First-principles data

Formula; Space group; System; Method; Remark; Result
tetragonal ordered CuIn0.5Ga0.5Te2; I-42m; -; r2SCAN + spin-orbit coupling; The undoped crystal's own electrons and holes change the coefficient by 10 μV/K or more up to 10¹⁸ per cm³ at 300 K, up to 10¹⁹ at 600 K and up to 10²⁰ at 900 K, and the second set's often at heavier doping and lower temperature too. Those values, of which some even have their sign reversed, hang on the gap, and on giving electrons and holes the same relaxation time. r2SCAN usually makes a gap too narrow. HSE06 gives these bands a gap of 0.62 eV; "undoped electrical conductivity over relaxation time at 300 K 0.094 ×10¹⁸ per Ω m s; undoped electrical conductivity over relaxation time at 600 K 1.0 ×10¹⁸ per Ω m s; undoped electrical conductivity over relaxation time at 900 K 2.9 ×10¹⁸ per Ω m s"
monoclinic cesium tetrachloroaurate; C2/c; -; r2SCAN + spin-orbit coupling; -; Seebeck coefficient S of the undoped material at 900 K -188 uV/K
monoclinic Tl2PbZrS4; C2/c; electrons in the conduction band; r2SCAN + spin-orbit coupling; The undoped crystal's own electrons and holes change the coefficient by 10 μV/K or more up to 10¹⁸ per cm³ at 900 K, and the second set's often at heavier doping and lower temperature too. Those values hang on the gap, and on giving electrons and holes the same relaxation time. r2SCAN usually makes a gap too narrow. HSE06 gives these bands a gap of 1.19 eV; "Seebeck coefficient α for a doping density of 1e+18/cm³ at 300 K -367 uV/K; Seebeck coefficient α for a doping density of 1e+19/cm³ at 300 K -181 uV/K; Seebeck coefficient α for a doping density of 1e+20/cm³ at 300 K -54 uV/K; Seebeck coefficient α for a doping density of 1e+21/cm³ at 300 K -20 uV/K"
TiMo2AlC2; P63/mmc; -; r²SCAN; -; "a-axis resistivity at 300 K 44 μΩ cm; c-axis resistivity at 300 K 100 μΩ cm"
monoclinic ordered In0.5Ga1.5O3; Cm; -; r²SCAN; -; "temperature coefficient of the valence band edge at 300 K (fixed lattice) 0.46 meV/K; shift of the valence band top due to zero-point vibrations in a fixed cell 295 meV; valence band edge shift at 300 K (fixed lattice) 380 meV"
triclinic As2OS2; P1; -; r2SCAN+rVV10; without LO-TO splitting; ω_max(Γ) 740 cm⁻¹
cubic ordered Mg0.75Hg0.25Se; P-43m; -; r2SCAN+rVV10 and r2SCAN; -; "main Raman peak position 173 cm⁻¹; strongest Raman peak area as % of total spectral area 73; scattering efficiency of the strongest Raman line 700 ×10⁻⁹ per cm per sr; total Raman scattering efficiency 960 ×10⁻⁹ per cm per sr; isotropic average of the electronic dielectric tensor 5.33"
melilite-type Y2Be2SiO7; -; -; r²SCAN; -; "√⟨u_c²⟩ of O at 298 K 0.068 angstrom; root-mean-square displacement of oxygen perpendicular to the c axis at 298 K 0.073 angstrom"